Computed values

O₆RuTaTi [No. 102] | PBEsol+SOC | total magnetic moment per atom 0.11 μB per atom
double perovskite La₂LiO₆Os | DFT (PBEsol) | total magnetic moment per atom 0.30 μB per atom